Relaxed structures from a DFT study of interstitial H in amorphous In-Hf oxide (In:Hf = 5:1)

They can include metastable forms and reference structures, such as a clean host or a free molecule. Learned potentials proposed many of the starting structures, and made any amorphous part.

A periodic cell (HHf10In50O95, charge -1), relaxed in r2SCAN:
156
Lattice="12.6403 0 0 0 12.6403 0 0 0 12.6403" pbc="T T T"
O 11.98 9.492 0.011
O 3.622 9.397 0.094
O 4.828 12.381 0.087
O 0.013 4.354 0.167
O 8.007 5.928 0.237
In 3.474 6.924 0.151
In 1.413 9.563 0.178
O 2.912 4.826 0.261
O 5.443 5.961 0.284
O 9.253 9.007 0.308
O 1.665 11.745 0.319
In 12.511 0.172 0.602
Hf 7.513 9.95 0.643
In 0.056 6.503 0.821
In 9.5 7.107 1.186
O 7.241 0.855 1.342
In 10.618 10.369 1.26
In 4.137 10.94 1.525
In 8.898 2.31 1.594
O 7.114 8.076 1.647
O 10.392 4.012 1.823
O 12.042 1.698 1.852
Hf 6.756 5.678 1.915
O 6.241 10.806 2.01
O 5.038 4.212 2.146
O 8.779 10.961 2.104
O 3.407 6.846 2.244
O 11.328 7.509 2.232
O 2.033 2.86 2.284
In 12.559 3.628 2.329
O 1.381 9.336 2.251
O 7.641 3.84 2.416
O 11.865 11.644 2.383
O 0.814 5.484 2.502
In 2.905 4.819 2.627
O 3.033 12.01 2.926
O 8.666 6.195 2.954
Hf 7.461 12.19 3.069
O 9.356 0.983 3.169
In 5.975 8.635 3.239
O 4.168 9.505 3.175
In 1.017 11.009 3.44
In 6.097 3.121 3.627
O 6.102 6.525 3.647
In 2.524 8.16 3.578
In 11.544 0.892 3.652
In 2.54 1.357 3.701
In 9.775 4.46 3.776
Hf 11.613 7.82 4.223
O 6.966 1.299 4.265
O 11.599 3.147 4.28
O 0.837 0.27 4.373
O 4.35 2.285 4.428
O 9.765 8.822 4.385
O 5.908 11.577 4.503
O 0.877 7.302 4.63
O 12.137 9.867 4.574
O 2.944 4.86 4.774
In 8.445 7.273 4.752
In 3.912 10.9 4.82
O 10.495 6.124 4.917
O 8.386 11.599 4.941
O 2.122 9.859 4.988
In 10.298 10.815 5.014
O 8.597 3.373 5.106
O 6.854 8.631 5.127
In 8.917 1.261 5.323
O 5.656 4.33 5.407
O 3.739 7.51 5.425
O 10.806 0.279 5.485
O 1.806 2.558 5.526
O 3.482 0.145 5.553
In 5.491 0.722 5.715
In 5.457 6.394 5.662
Hf 3.725 3.461 6.082
In 2.019 6.226 6.068
In 12.496 3.143 6.191
In 6.998 10.438 6.241
O 7.564 6.129 6.397
O 11.571 7.96 6.421
In 0.573 9.572 6.482
In 7.364 3.964 6.639
In 1.845 0.714 6.741
O 4.857 10.227 6.673
O 6.021 2.31 7.006
In 11.157 5.982 6.987
O 10.748 10.738 7.035
O 10.71 3.96 7.109
O 0.535 5.053 7.084
In 3.838 8.595 7.286
O 1.332 11.4 7.261
O 9.032 1.191 7.419
O 3.77 5.063 7.399
O 1.794 7.897 7.371
O 6.524 12.245 7.362
O 3.276 2.183 7.598
O 0.094 1.623 7.678
O 8.156 9.26 7.746
O 5.365 7.173 7.833
In 10.444 8.933 7.957
H 3.413 12.177 7.964
In 10.666 12.551 8.024
O 9.706 6.818 8.281
In 7.518 7.195 8.299
In 7.186 1.293 8.512
O 12.606 9.319 8.52
O 7.908 3.439 8.594
In 4.901 11.741 8.688
In 10.02 3.285 8.92
Hf 4.369 5.824 9.246
O 3.19 8.988 9.241
In 0.754 4.91 9.273
In 1.683 11.238 9.282
O 2.386 6.226 9.548
Hf 1.242 8.052 9.457
O 10.694 1.417 9.607
In 3.668 2.284 9.62
O 12.287 6.691 9.571
O 5.972 10.191 9.579
O 9.459 11.557 9.626
O 12.35 12.122 9.655
O 2.088 0.675 9.823
Hf 0.18 1.641 9.814
O 6.551 5.742 9.764
O 5.334 0.881 9.922
In 8.081 10.018 9.885
O 1.721 3.228 10.015
O 11.863 3.622 10
O 10.303 9.018 10.053
O 4.605 4.099 10.233
O 8.063 7.877 10.262
In 10.192 6.902 10.395
O 7.804 1.376 10.513
O 9.382 4.673 10.537
O 3.535 11.185 10.488
In 7.364 3.951 10.585
O 1.098 9.732 10.693
O 4.509 7.314 10.829
Hf 4.513 9.424 10.825
In 11.607 10.443 10.763
In 9.552 0.432 11.139
In 6.678 7.04 11.583
In 2.992 0.143 11.743
O 0.427 1.576 11.828
O 6.26 9.127 11.938
O 7.637 11.591 11.91
O 3.469 2.17 11.968
Hf 6.49 0.685 12.06
O 6.485 2.879 12.142
In 10.722 4.064 12.103
In 1.669 3.258 12.241
O 10.838 6.316 12.317
O 1.49 7.443 12.277
O 10.848 11.902 12.283
O 9.735 2.217 12.361
In 4.729 3.856 12.593

A periodic cell (HHf10In50O95, charge -1), relaxed in HSE06:
156
Lattice="12.6403 0 0 0 12.6403 0 0 0 12.6403" pbc="T T T"
O 11.972 9.55 0.022
O 3.615 9.418 0.093
O 4.799 12.391 0.082
O 0.006 4.338 0.176
In 3.475 6.909 0.172
In 1.402 9.561 0.17
O 2.911 4.814 0.259
O 5.448 5.958 0.284
O 8.008 5.973 0.26
O 1.647 11.747 0.282
O 9.243 9.011 0.362
In 12.519 0.18 0.589
Hf 7.484 9.946 0.668
In 0.061 6.467 0.849
In 9.526 7.112 1.191
In 10.586 10.426 1.241
O 7.206 0.897 1.35
In 4.134 10.949 1.526
In 8.872 2.326 1.603
O 7.052 8.094 1.669
O 12.043 1.692 1.839
O 10.391 3.999 1.843
Hf 6.758 5.701 1.925
O 6.224 10.841 2.005
O 5.031 4.213 2.14
O 8.756 10.983 2.095
O 11.345 7.47 2.244
O 1.402 9.369 2.242
O 2.04 2.856 2.335
In 12.575 3.6 2.34
O 3.403 6.835 2.258
O 7.629 3.856 2.433
O 11.862 11.645 2.363
O 0.819 5.447 2.508
In 2.901 4.808 2.635
O 3.04 12.015 2.924
O 8.672 6.21 2.953
Hf 7.447 12.211 3.068
O 9.343 0.995 3.152
O 4.173 9.513 3.177
In 5.947 8.611 3.281
In 1.007 11.018 3.43
In 11.538 0.88 3.626
In 6.074 3.111 3.604
In 2.525 8.181 3.558
In 2.542 1.347 3.72
O 6.121 6.518 3.685
In 9.79 4.462 3.781
Hf 11.609 7.823 4.235
O 0.831 0.275 4.321
O 6.971 1.321 4.274
O 11.623 3.14 4.287
O 4.351 2.278 4.435
O 9.773 8.812 4.396
O 5.897 11.611 4.499
O 0.89 7.32 4.608
O 12.133 9.876 4.594
In 8.435 7.273 4.746
O 2.951 4.861 4.782
In 3.911 10.92 4.808
O 10.492 6.117 4.919
O 8.372 11.592 4.933
O 2.127 9.878 4.965
In 10.282 10.808 5.029
O 8.665 3.364 5.134
O 6.896 8.661 5.111
In 8.93 1.248 5.309
O 10.795 0.25 5.43
O 5.674 4.299 5.402
O 3.763 7.501 5.423
O 3.487 0.152 5.567
O 1.825 2.546 5.553
In 5.5 0.725 5.721
In 5.441 6.344 5.685
In 2.021 6.244 6.036
Hf 3.73 3.461 6.077
In 12.518 3.142 6.187
In 6.989 10.447 6.237
O 7.558 6.119 6.399
O 11.58 7.941 6.417
In 0.613 9.592 6.454
In 7.388 3.944 6.622
O 4.865 10.204 6.62
In 1.892 0.734 6.798
O 6.076 2.291 7.003
In 11.158 5.975 6.976
O 10.757 3.962 7.143
O 0.551 5.065 7.06
O 10.665 10.738 7.056
O 1.828 7.91 7.333
In 3.872 8.593 7.278
O 1.336 11.424 7.268
O 9.023 1.13 7.401
O 3.819 5.068 7.385
O 6.503 12.234 7.379
O 3.33 2.183 7.612
O 0.146 1.666 7.692
O 5.381 7.176 7.845
O 8.14 9.248 7.754
H 3.421 12.095 7.937
In 10.469 8.915 7.951
In 10.59 12.5 8.091
O 9.718 6.813 8.281
In 7.531 7.187 8.296
In 7.204 1.281 8.502
O 12.631 9.326 8.456
O 7.941 3.434 8.586
In 4.896 11.768 8.726
In 10.041 3.303 8.938
In 0.751 4.903 9.24
Hf 4.37 5.834 9.249
O 3.203 8.964 9.231
In 1.656 11.23 9.284
Hf 1.25 8.05 9.395
O 2.377 6.221 9.516
O 12.299 6.684 9.546
O 10.676 1.414 9.604
In 3.667 2.297 9.634
O 5.955 10.208 9.592
O 9.425 11.533 9.684
O 12.321 12.106 9.652
O 2.077 0.668 9.805
Hf 0.173 1.636 9.802
O 6.556 5.742 9.781
O 5.312 0.886 9.933
In 8.051 9.992 9.858
O 1.717 3.234 9.998
O 11.873 3.619 10.005
O 10.348 8.999 10.036
O 4.582 4.113 10.229
O 8.077 7.873 10.257
In 10.219 6.9 10.388
O 7.785 1.353 10.502
O 3.503 11.175 10.481
In 7.374 3.95 10.565
O 9.388 4.665 10.552
O 1.075 9.696 10.668
Hf 4.498 9.419 10.83
In 11.593 10.445 10.783
O 4.495 7.309 10.851
In 9.53 0.45 11.158
In 6.683 7.042 11.585
In 2.98 0.145 11.73
O 0.441 1.58 11.817
O 6.266 9.118 11.922
O 3.452 2.176 11.956
O 7.607 11.609 11.953
Hf 6.469 0.684 12.066
O 6.473 2.898 12.105
In 10.716 4.063 12.126
In 1.661 3.277 12.197
O 10.845 6.313 12.314
O 10.841 11.938 12.276
O 9.7 2.24 12.369
O 1.492 7.438 12.361
In 4.727 3.862 12.588
